Formula  Symmetry  System  Functional  Remark  Smallest-magnitude principal component of A(²⁷Al) [MHz]  Principal ²⁷Al hyperfine coupling of second-largest magnitude [MHz]  Largest-magnitude principal value of the ²⁷Al hyperfine tensor [MHz]
wurtzite aluminium nitride  P6_3mc, No. 186  vanadium incorporated on the Al sublattice, charge +1, spin 1/2, about Cs symmetry, nucleus: Al with 4 N at 1.88 to 1.92 Å, 3.12 Å from the atom with the most spin  HSE  sensitive to the k-mesh; rough, as it's sensitive to the k-mesh; the isotropic part lacks core polarization  0.27  -0.46  1.37
sapphire (aluminum(III) oxide)  -  vacancy-Hf pair (V_O–Hf_Al), charge 0, spin 1/2, about C1 symmetry, nucleus: Al with 5 O at 1.81 to 2.02 Å, 2.69 Å from the atom with the most spin  HSE  the isotropic part lacks core polarization  178  178  223